First-principles data

formula, symmetry, theory, result
monoclinic CsCr₃S₅, No. 12, r2SCAN meta-GGA, average QTAIM charge of Cs 0.81 e; average QTAIM charge of Cr 1.40 e; average QTAIM charge of S -1.00 e
orthorhombic YMnAl₃, No. 62, r2SCAN meta-GGA, average QTAIM charge of Y 1.50 e; average QTAIM charge of Mn -2.15 e; average QTAIM charge of Al 0.22 e
Sc6RuIr5, Cmmm, r2SCAN meta-GGA, average QTAIM charge of Sc 1.61 e; average QTAIM charge of Ru -1.22 e; average QTAIM charge of Ir -1.68 e
monoclinic Rb₂K₂IrO₄, No. 12, r2SCAN meta-GGA, average QTAIM charge of Rb 0.82 e; average QTAIM charge of K 0.82 e; average QTAIM charge of Ir 1.34 e; average QTAIM charge of O -1.16 e